Simulation summary

Q: What does r2SCAN+rVV10 give for B1 NdTe(100)/monoclinic NdS2(100)?
A: The shortest distance across the interface is 2.82 Å and the interfacial dipole energy is -1.42 eV.

Task: estimate the r2SCAN+rVV10 result for hexagonal Cr2AlC(0001)/tetragonal TeO2(100).
Answer: shortest distance across the interface 1.63 Å and interfacial dipole energy 0.212 eV

Q: What does r2SCAN+rVV10 give for Pm-3m SmRh(110) on R-3m MgAl2Se4(0001)?
A: The shortest distance across the interface is 2.52 Å and the interfacial dipole energy is 0.0107 eV.

Q: What does r2SCAN+rVV10 with HSE06 band edges give for a cubic AlP(110)/rhombohedral AlF3(10-14) stack?
A: The valence-band offset (AlP minus AlF3) is 6.20 eV and the conduction-band offset (AlP minus AlF3) is -2.28 eV.

Task: estimate the r2SCAN meta-GGA result for CoAl on a GaAs(110) substrate.
Answer: specific interface energy γ_i 1.35 J m-2

Task: estimate the r2SCAN+rVV10 with HSE06 band edges result for a rhombohedral InSe(0001)/rhombohedral Al2O3(0001) stack.
Answer: valence-band offset (InSe minus Al2O3) 1.60 eV and conduction-band offset (InSe minus Al2O3) -5.47 eV

Q: What does HSE06 + SOC give for In0.0625Ga0.9375As/Al0.25Ga0.75As0.75Sb0.25 on GaAs(001)?
A: The conduction-band offset (Al0.25Ga0.75As0.75Sb0.25 minus In0.0625Ga0.9375As) is 0.322 eV, the valence-band offset (In0.0625Ga0.9375As minus Al0.25Ga0.75As0.75Sb0.25) is -0.247 eV, the theoretical band gap of In0.0625Ga0.9375As is 1.19 eV and the theoretical band gap of Al0.25Ga0.75As0.75Sb0.25 is 1.27 eV.

Task: estimate the r2SCAN+rVV10 with HSE06 band edges result for R-3m Bi3Se4(0001) on P63mc ZnS(0001)A [4H polytype] (remark: this method failed a lab check: a barrier's change between two metals on one substrate).
Answer: Schottky barrier Φ_n 0.941 eV and Schottky barrier Φ_p 2.50 eV

Task: estimate the r2SCAN+rVV10 result for orthorhombic SrCaGe(001)/trigonal ZrS2(0001).
Answer: interfacial work of separation 1.08 J m-2, shortest distance across the interface 2.79 Å and interfacial dipole energy -2.84 eV

Q: What does r2SCAN+rVV10 give for bixbyite Gd2O3(110)/orthorhombic LiB3O5(100)?
A: The interfacial work of separation is 1.91 J m-2, the shortest distance across the interface is 1.41 Å and the interfacial dipole energy is -1.68 eV.

Task: estimate the HSE06 + SOC result for the interface of In0.25Al0.75As with In0.125Al0.875As, (001) orientation, at the in-plane lattice constant of In0.25Al0.75As.
Answer: conduction-band offset (In0.125Al0.875As minus In0.25Al0.75As) -0.0990 eV, valence-band offset (In0.25Al0.75As minus In0.125Al0.875As) 0.0378 eV, theoretical band gap of In0.25Al0.75As 1.93 eV and theoretical band gap of In0.125Al0.875As 1.87 eV

Q: What does r2SCAN+rVV10 give for Fddd Sc2S3(001) on P-4m2 CdZnTe2(100) [zincblende (110)]?
A: The interfacial work of separation is 0.361 J m-2, the shortest distance across the interface is 2.60 Å and the interfacial dipole energy is -0.127 eV.

Q: What does HSE06 + SOC give for the interface of In0.25Ga0.75As0.0625P0.9375 with In0.25Al0.75As0.1875P0.8125, (110) orientation, at the in-plane lattice constant of In0.125Al0.875As?
A: The conduction-band offset (In0.25Al0.75As0.1875P0.8125 minus In0.25Ga0.75As0.0625P0.9375) is 0.0662 eV, the valence-band offset (In0.25Ga0.75As0.0625P0.9375 minus In0.25Al0.75As0.1875P0.8125) is 0.360 eV, the theoretical band gap of In0.25Ga0.75As0.0625P0.9375 is 1.61 eV and the theoretical band gap of In0.25Al0.75As0.1875P0.8125 is 2.04 eV.

Task: estimate the r2SCAN+rVV10 result for hexagonal TiB2(10-12)/hexagonal Mg(10-11), fit 3.
Answer: interfacial work of separation 2.66 J m-2, shortest distance across the interface 2.30 Å and work function difference (TiB2 minus Mg) 1.28 eV

Task: estimate the r2SCAN+rVV10 with HSE06 band edges result for an orthorhombic GeSe(100)/tetragonal TeO2(100) stack.
Answer: valence-band offset (GeSe minus TeO2) 2.35 eV and conduction-band offset (GeSe minus TeO2) -0.439 eV

Task: estimate the r2SCAN+rVV10 result for hexagonal Ta3AlC2(0001)/tetragonal InGaAs2(100) [zincblende (110)].
Answer: shortest distance across the interface 2.51 Å and interfacial dipole energy 0.698 eV